Computed values

Within PBEsol, high quartz (SiO<sub>2</sub>) ((0001)-plane biaxial strain: -3%, cell clamped out of plane) (remark: doubtful) is found to have an E<sub>strain</sub> of 23.15 meV per atom. Within PET-OMat-S (machine-learned potential), β-Si<sub>3</sub>N<sub>4</sub> (+2.4% uniaxial deformation along [11-20]) is found to have an E<sub>strain</sub> of 5.972 meV per atom and a uniaxial normal stress (compression negative) of 7.601 GPa. YScAl<sub>2</sub>N<sub>4</sub> (space group Pmm2) ((001) in-plane biaxial strain of -2%) was studied in SevenNet-l3i5 (machine-learned potential), where its E<sub>strain</sub> equals 11.12 meV per atom and its ⟨σ<sub>∥</sub>⟩ (tension positive) equals -8.333 GPa. YSc2InN4 (space group I-4m2) (+2% biaxial strain in the (001) plane, other dimensions held) was studied in LDA, where its E<sub>strain</sub> equals 13.26 meV per atom and its ⟨σ<sub>∥</sub>⟩ (tension positive) equals 8.277 GPa. zincblende GaN ((001)-plane biaxial strain: +2.4%, cell clamped out of plane) was studied in PBE+D3(BJ)-ATM, where its E<sub>strain</sub> equals 15.75 meV per atom and its ⟨σ<sub>∥</sub>⟩ (tension positive) equals 8.649 GPa. Within PET-OMAD-S (machine-learned potential), AuCu3-type LaPb<sub>3</sub> ((001) in-plane biaxial strain of -1%) is found to have an E<sub>strain</sub> of 0.314 meV per atom and a ⟨σ<sub>∥</sub>⟩ (tension positive) of -0.173 GPa. Within PBEsol, Ti<sub>2</sub>VTa<sub>2</sub>C<sub>5</sub> (space group R-3m) ((0001) in-plane biaxial strain of +0.75%) is found to have an E<sub>strain</sub> of 2.205 meV per atom and a ⟨σ<sub>∥</sub>⟩ (tension positive) of 4.581 GPa. MgZn2O3 (space group Cmc21) (+3% shear strain between [010] and [100]) was studied in MACE-MPA-0 (machine-learned potential), where its E<sub>strain</sub> equals 1.413 meV per atom and its shear stress equals 1.224 GPa. Within LDA, ZrTiO<sub>4</sub> (space group Cmmm) (+1.5% uniaxial deformation along [001]) is found to have an E<sub>strain</sub> of 2.781 meV per atom and a uniaxial normal stress (compression negative) of 5.306 GPa. Si<sub>3</sub>Sn (space group P-4m2) ((001) in-plane biaxial strain of -0.8%) was studied in LDA, where its E<sub>strain</sub> equals 1.231 meV per atom and its ⟨σ<sub>∥</sub>⟩ (tension positive) equals -1.102 GPa. Within PET-OMAD-S (machine-learned potential), MgO<sub>2</sub> (space group R-3m) (+3.6% shear deformation between [1-100] and [0001]) is found to have an E<sub>strain</sub> of 2.444 meV per atom and a shear stress of 2.113 GPa. TaW<sub>3</sub>S<sub>8</sub> (space group Cm) ((100) in-plane biaxial strain of -1%) was studied in LDA, where its E<sub>strain</sub> equals 3.381 meV per atom and its ⟨σ<sub>∥</sub>⟩ (tension positive) equals -3.183 GPa. Within MACE-MPA-0 (machine-learned potential), NaGe<sub>5</sub> (space group P-42<sub>1</sub>m) (+1% uniaxial deformation along [110]) is found to have an E<sub>strain</sub> of 0.582 meV per atom and a uniaxial normal stress (compression negative) of 0.854 GPa. Se (space group P3<sub>1</sub>21) ((0001) in-plane biaxial strain of +1%) was studied in PBE+D3(BJ), where its E<sub>strain</sub> equals 0.344 meV per atom and its ⟨σ<sub>∥</sub>⟩ (tension positive) equals 0.286 GPa. Within PBE, La<sub>4</sub>Y<sub>2</sub>O<sub>9</sub> (space group C2/m) ((001) in-plane biaxial strain of -0.8%) is found to have an E<sub>strain</sub> of 0.625 meV per atom and a ⟨σ<sub>∥</sub>⟩ (tension positive) of -0.758 GPa. Within EAM (force field), AlAg (space group C2/m) ((100) in-plane biaxial strain of +1%) is found to have an E<sub>strain</sub> of 1.582 meV per atom and a ⟨σ<sub>∥</sub>⟩ (tension positive) of 1.461 GPa. Within rSCAN, Sn<sub>2</sub>SeTe (space group Cm) (+1.5% uniaxial deformation along [001]) is found to have an E<sub>strain</sub> of 0.983 meV per atom and a uniaxial normal stress (compression negative) of 0.714 GPa. Hg<sub>3</sub>ZnTe<sub>4</sub> (space group P-4m2) ((001) in-plane biaxial strain of +2.4%) was studied in r2SCAN, where its E<sub>strain</sub> equals 4.512 meV per atom and its ⟨σ<sub>∥</sub>⟩ (tension positive) equals 0.960 GPa. Cd5ZnS3Se3 (space group P3m1) (+1% biaxial strain in the (0001) plane, other dimensions held) was studied in PET-OMat-S (machine-learned potential), where its E<sub>strain</sub> equals 1.811 meV per atom and its ⟨σ<sub>∥</sub>⟩ (tension positive) equals 1.054 GPa. Within PET-OMat-S (machine-learned potential), Ni4SiGe3 (space group Pm) (+2% uniaxial strain along [001], other dimensions held) is found to have an E<sub>strain</sub> of 2.868 meV per atom and a uniaxial normal stress (compression negative) of 3.341 GPa. Sr<sub>2</sub>HfTiO<sub>6</sub> (space group Fm-3m) (-2.4% uniaxial deformation along [001]) was studied in PBE, where its E<sub>strain</sub> equals 7.623 meV per atom and its uniaxial normal stress (compression negative) equals -7.787 GPa. GaAl3N4 (space group C2/m) (+1% biaxial strain in the (001) plane) was studied in SevenNet-0+D3(BJ) (machine-learned potential), where its E<sub>strain</sub> equals 2.447 meV per atom and its ⟨σ<sub>∥</sub>⟩ (tension positive) equals 3.863 GPa. In<sub>3</sub>Ga<sub>2</sub>As<sub>2</sub>Sb<sub>3</sub> (space group Cm) (-0.75% uniaxial deformation along [100]) was studied in PBEsol, where its E<sub>strain</sub> equals 0.446 meV per atom and its uniaxial normal stress (compression negative) equals -0.608 GPa. Within PET-OMat-S (machine-learned potential), MoPt2-type VPt<sub>2</sub> ((100) in-plane biaxial strain of +2.4%) is found to have an E<sub>strain</sub> of 22.33 meV per atom and a ⟨σ<sub>∥</sub>⟩ (tension positive) of 9.924 GPa.